Calculated properties

Crystal & Case & Theory & Remark & ¹⁷O QCC (C_Q) [MHz] \\
\hline
melt-quenched amorphous InGaZnO4 (quench rate 3 K/ps) & O atom (bonded to 2 In and 1 Ga; 3.72 Å from the defect) at an O vacancy (charge +2; the missing O was bonded to 1 In, 1 Ga and 2 Zn; nearest metals Zn at 2.1 Å, In at 2.2 Å, Zn at 2.3 Å, Ga at 2.6 Å and Ga at 3.6 Å) & HSE06 on r2SCAN geometries & such values missed their lab check; a learned potential made the glass; includes a lasting rearrangement of the glass & 5.40 \\